DFT results

Compound; Space group; Theory; Density [g/cm³]; ⟨d_NN⟩ [Å]; Unit cell dimension a [Å]; Unit-cell parameter b [Å]; Cell parameter along the c axis [Å]; Te–neighbour distance averaged over the 4 closest atoms [Å]
BeZnTeSe; Pmc21; r2SCAN; 5.160; 2.382; 3.960; 6.919; 6.600; 2.523